DFT results

r2SCAN gives an O atom (bonded to 1 In, 1 Ga and 1 Zn; 2.93 Å from the defect) at interstitial H (charge -1; as H on metal; nearest metals In at 1.8 Å, Zn at 2.0 Å, Ga at 2.9 Å, Ga at 3.0 Å and Ga at 3.2 Å) in glassy InGaZnO<sub>4</sub> (remark: not checked against measurements; a learned potential made the glass; usually not the lowest form at this charge; includes a lasting rearrangement of the glass; without the cell's charged background, about 0.2 eV higher per unit of positive charge; with the core hole its sign may differ) an O 1s binding energy shift in the initial-state approximation, relative to the O mean in the pristine film of -0.56 eV and an initial-state O 1s core-level shift (CLS) from the same atom's binding energy in the pristine structure of 0.01 eV.